Computed values

1. VTiTaC3 (space group I4mm), (110) surface, 8.6 Å film: PET-OMAD-S (machine-learned potential) surface energy σ 1.6 J m-2
2. CoTiO3 (space group R-3), (0001) surface, 9.3 Å film: DFT-PBE surface energy σ 0.7 J m-2
3. Bi2 Ca1(001) slab (space group Cmcm), 9.0 Å film: PET-OMat-S (machine-learned potential) surface energy σ 0.4 J m-2
4. Cs2SnI6 double perovskite(111) slab, 7.0 Å film: DFT-PBEsol (remark: doubtful: it includes the strain energy of another functional's geometry) surface energy σ 0.1 J m-2
5. Al1 As1 In2 Sb2(100) slab (space group Imm2), 8.8 Å film: PET-OMat-S (machine-learned potential) surface energy σ 0.4 J m-2
6. As1 Mn1(100) slab (space group Pnma), 10.8 Å film: PET-OMat-S (machine-learned potential) surface energy σ 1.6 J m-2
7. ordered Ba0.5Sr0.5Cl2(101) slab (space group P4/mmm), 12.3 Å film: PET-OMat-S (machine-learned potential) surface energy σ 0.2 J m-2
8. Mo1 O1 Se1(001) slab (space group P2_13), 5.6 Å film: DFT-PBE (remark: doubtful: it includes the strain energy of another functional's geometry) surface energy σ -0.3 J m-2
9. Be1 Ge1 P4 Sn1 Zn1(100) slab (space group I-4), 10.8 Å film: DFT-r2SCAN (remark: doubtful: it includes the strain energy of another functional's geometry) surface energy σ 1.1 J m-2
10. Fe1 La1 Si1(100) slab (space group P4/nmm), 8.1 Å film: r2SCAN+rVV10 (remark: doubtful: it includes the strain energy of another functional's geometry) surface energy σ 1.7 J m-2
11. wurtzite CdSe(10-10) slab (space group P6_3mc), 14.9 Å film: DFT-r2SCAN (remark: doubtful: it includes the strain energy of another functional's geometry) surface energy σ 0.3 J m-2
12. Cr1 Ge1 Te2(001) slab (space group Pnnm), 8.1 Å film: DFT (LDA) surface energy σ 0.6 J m-2
13. monoclinic ZrO2(001) slab (space group P2_1/c), 7.8 Å film: DFT-PBEsol surface energy σ 1.4 J m-2 [observed: ZrO2 (monoclinic, P21/c): mean surface energy = 1.9 J/m² (surface enthalpy, derived from experimental data)]
14. Ba1 Ga1 Pt1 Zn1(11-20) slab (space group R3m), 8.8 Å film: DFT-r2SCAN surface energy σ 0.8 J m-2
15. ordered Mg0.2Zn0.8O(100) slab (space group C2/m), 8.7 Å film: DFT-PBEsol surface energy σ 2.0 J m-2
16. orthorhombic PtSi(010) slab, 3.6 Å film: optB88-vdW (remark: doubtful: it includes the strain energy of another functional's geometry) surface energy σ 1.2 J m-2